Pca2_1 Hf0.5Zr0.5O2 (101) slab in vacuum (8 cation layers), polar c axis, layer-by-layer Hf/Zr ordering, 2 adsorbed H2O per face per 37 Å² surface unit cell; r²SCAN+rVV10 (remark: not checked against measurements; includes the effect of the field from its faces' net charge; it may have no barrier to the lower form; only metastable); half the slab's total excess 2D stress along the 5.04 Å lattice vector (tensile positive): -2.26 N/m; half the slab's total excess 2D stress perpendicular to the 5.04 Å lattice vector (tensile positive): 0.28 N/m; magnitude of the excess shear force per unit length per face along the 5.04 Å cell edge: 0.42 N/m